{"compound": "Zn3PBrI2", "space_group": "Pm", "method": "DFT-LDA", "electron effective mass m* [m_0]": 0.18}
{"compound": "LiCu2VSe4", "space_group": "P-42m", "method": "r2SCAN meta-GGA", "remark": "doubtful", "electron effective mass m* [m_0]": 2.67}
{"compound": "tetragonal B2 N1 P1", "space_group": "#115", "system": "under biaxial strain of +1.6% in the (001) plane", "method": "GFN1-xTB (tight binding)", "electron effective mass m* [m_0]": 0.86}
{"compound": "triclinic Br1 Cl5 In1 Li1 Na2", "space_group": "#1", "method": "r2SCAN meta-GGA", "electron effective mass m* [m_0]": 0.86}
{"compound": "monoclinic Be2 Br5 Cl1 Cs2", "space_group": "#8", "method": "GGA-PBEsol", "electron effective mass m* [m_0]": 0.35}
{"compound": "tetragonal As1 Ga4 P2 Sb1", "space_group": "#115", "method": "r2SCAN meta-GGA", "electron effective mass m* [m_0]": 0.09}
{"compound": "SrCaBiSbO6", "space_group": "R3", "method": "vdW-DF3-opt2", "electron effective mass m* [m_0]": 0.56}
{"compound": "monoclinic H2 Rb1 Sn1", "space_group": "#5", "method": "HSE06 hybrid DFT", "electron effective mass m* [m_0]": 0.42}
{"compound": "monoclinic As4 Ge2 Mg1 Zn1", "space_group": "#7", "method": "r2SCAN+rVV10", "electron effective mass m* [m_0]": 0.08}
{"compound": "monoclinic Be2 S3 Te1 Zn2", "space_group": "#8", "method": "GGA-PBEsol", "remark": "doubtful", "electron effective mass m* [m_0]": 0.26}
{"compound": "orthorhombic Ga1 N8 Sc6 Y1", "space_group": "#65", "method": "BEEF-vdW", "electron effective mass m* [m_0]": 0.25}
{"compound": "orthorhombic Br1 Cl2 I3 In2 Mg2", "space_group": "#69", "method": "GGA-PBEsol", "electron effective mass m* [m_0]": 0.26}
{"compound": "triclinic K2 O8 S1 Se1", "space_group": "#1", "method": "r2SCAN meta-GGA", "electron effective mass m* [m_0]": 2.59}
{"compound": "rhombohedral Al3 As5 Ga1 In1", "space_group": "#160", "method": "GGA-PBEsol", "electron effective mass m* [m_0]": 0.06}
{"compound": "In2Ga3AsP4", "space_group": "Imm2", "method": "GGA-PBEsol", "electron effective mass m* [m_0]": 0.07}
{"compound": "BaMgO2", "space_group": "P4/nmm", "method": "r2SCAN-L", "electron effective mass m* [m_0]": 0.54}
{"compound": "rhombohedral Al4 As4 Cd1 Se1", "space_group": "#160", "method": "TASK", "electron effective mass m* [m_0]": 0.34}
{"compound": "monoclinic Lu1 N2 O3 Sc3", "space_group": "#8", "method": "GGA-PBEsol", "electron effective mass m* [m_0]": 1.22}
{"compound": "tetragonal Ba1 In2 Te4", "space_group": "#125", "method": "r2SCAN meta-GGA", "remark": "doubtful", "electron effective mass m* [m_0]": 0.27}
{"compound": "hexagonal F1 I2 La1", "space_group": "#194", "method": "DFT-LDA", "electron effective mass m* [m_0]": 1.38}
{"compound": "monoclinic Ag1 Au1 Ba1 Se4 Si1", "space_group": "#5", "method": "PBEsol+D3", "electron effective mass m* [m_0]": 0.24}
{"compound": "trigonal Li3 Lu2 Sc1 Se6", "space_group": "#162", "method": "TASK", "electron effective mass m* [m_0]": 0.72}
{"compound": "trigonal Hf3 Pt1 S3 Se5", "space_group": "#156", "method": "vdW-DF2", "electron effective mass m* [m_0]": 0.67}
{"compound": "half-Heusler TiNiSi", "method": "GGA-PBEsol", "electron effective mass m* [m_0]": 0.85}
{"compound": "orthorhombic Li2 S1 Se2 Si1", "space_group": "#36", "method": "r2SCAN meta-GGA", "electron effective mass m* [m_0]": 0.57}
{"compound": "cubic K1 Rb1 Se1", "space_group": "#216", "method": "TASK", "electron effective mass m* [m_0]": 0.41}
{"compound": "LiH4WNS4", "space_group": "I-4", "method": "rVV10", "electron effective mass m* [m_0]": 0.92}
{"compound": "triclinic In1 O1 P1 S3", "space_group": "#1", "method": "TASK", "remark": "doubtful", "electron effective mass m* [m_0]": 1.45}
{"compound": "NaAu2Cl3", "space_group": "I4/mmm", "method": "MS0", "remark": "doubtful: it relaxed to a cell whose proportions differ from the given one's by over 8%", "electron effective mass m* [m_0]": 0.47}
{"compound": "trigonal Cd3 Hg1 Mg2 Te6", "space_group": "#156", "method": "AM05", "electron effective mass m* [m_0]": 0.06}
{"compound": "LiInS2", "space_group": "P-4m2", "method": "r2SCAN meta-GGA", "electron effective mass m* [m_0]": 0.25}
{"compound": "tetragonal Ba4 O5 Zn1", "space_group": "#79", "method": "HSE06 hybrid DFT", "electron effective mass m* [m_0]": 0.40}